Crystal, System, Functional, Remark, C 1s core-level shift with respect to C_Al in the +1 charge state [eV]
corundum (Al₂O₃), "complex formed by carbon at the oxygen position and carbon at the aluminum position, charge -1, atom: C with 1 C at 1.32 Å and 3 Al at 1.94 to 2.08 Å, part of the defect", HSE06 ΔSCF on r2SCAN geometries, such values missed their lab check, -11.00